DFT results

Task: estimate the r²SCAN+rVV10 result for a surface N atom (bonded to H and Si, and to B of the adsorbate; donating an H bond to N; level with the adsorbate-free surface's top heavy atom) beside the adsorbed product of the step N-H* + BCl3 → N-BCl2* + HCl on Si3N4(0001) (β phase, NH2: 6.0 nm⁻², NH: 6.0 nm⁻²) (0.67 nm⁻² coverage) (remark: the product may have lower forms).
Answer: bond length N-H 1.03 Å, bond length N-Si 1.75 Å, bond length N-B (to the adsorbate) 1.38 Å and hydrogen-bond length from H to its acceptor (donated to N) 1.83 Å

Q: What does r²SCAN+rVV10 give for an N atom (in C8H25N4Zr; bonded to H, 2 C and Zr; donating an H bond to O) of reacted Zr(NMe2)4 (turned into C8H25N4Zr (with H from the slab, on O)) on Si(100)-(2×1), with one OH and one H on each dimer, and every OH on the same side of the row (coverage 0.85 per nm²) (remark: other products may be lower)?
A: The bond length N-H is 1.02 Å, the bond length N-C is 1.47 Å, the bond length N-Zr is 2.46 Å, the hydrogen-bond length from H to its acceptor (donated to O) is 2.10 Å and the height above the adsorbate-free surface's top heavy atom is 1.9 Å.

Q: What does r²SCAN+rVV10 give for an N atom (bonded to 2 H and C, and to Mo of the surface) of intact adsorbed aniline on Mo(110), with half a layer of O in threefold hollows (2×1) (coverage 0.89 per nm²)?
A: The bond length N-H is 1.02 Å, the bond length N-C is 1.44 Å, the bond length N-Mo (to the surface) is 2.40 Å and the height above the adsorbate-free surface's top heavy atom is 1.3 Å.

Task: estimate the r²SCAN+rVV10 result for an N atom (in C8H26N4Zr; bonded to H, 2 C and Zr; donating an H bond to O; one of 2 alike) of reacted Zr(NMe2)4 (turned into C8H26N4Zr (with H2 from the slab, on O)) on 4H-SiC(0001) with each outermost Si capped by one OH (1.02 nm⁻² coverage) (remark: an idealized termination; other products may be lower).
Answer: bond length N-H 1.05 Å, bond length N-C 1.47 Å, bond length N-Zr 2.40 Å, hydrogen-bond length from H to its acceptor (donated to O) 1.65 Å and height above the adsorbate-free surface's top heavy atom 2.1 Å